Simulation summary

1. ordered Mo₀.₇₅W₀.₂₅O₃ [Cm], at a pressure of 4 GPa: r²SCAN lowest zone-center optical phonon frequency (negative if imaginary) -100.4 cm⁻¹, average ε∞ 5.320, zero-frequency electronic refractive index (directional average) 2.307
2. Sc₂PBi [P6₃/mmc], at a pressure of 1 GPa: DFT-LDA density of states within about 0.2 eV of the Fermi energy 0.538 states/eV per atom
3. Hf₂Nb₂N₃ [I4/mmm]: optB86b-vdW (remark: doubtful: it includes the strain energy of another functional's geometry) enthalpy of formation -1.50 eV/atom
4. MoPAs [Cmc2₁], -2.25% biaxial strain in (001), no Poisson relaxation: BEEF-vdW density of states within about 0.2 eV of the Fermi energy 0.165 states/eV per atom, energy relative to the unstrained structure 20.43 meV/atom, avg. in-plane stress (+ = tension) -9.335 GPa